orthorhombic CoVP [Pnma], non-spin-polarized | r²SCAN | G: 132 GPa | Young's modulus of elasticity: 337 GPa
monoclinic ReVB2 [P21/c] | GGA-PBE | G: 202 GPa | Young's modulus of elasticity: 500 GPa
rhombohedral CuMn3Si4 [R3] | r²SCAN | G: 112 GPa | Young's modulus of elasticity: 281 GPa
orthorhombic Ti3Bi2La2O12 [Fmm2] | r²SCAN | G: 67 GPa | Young's modulus of elasticity: 165 GPa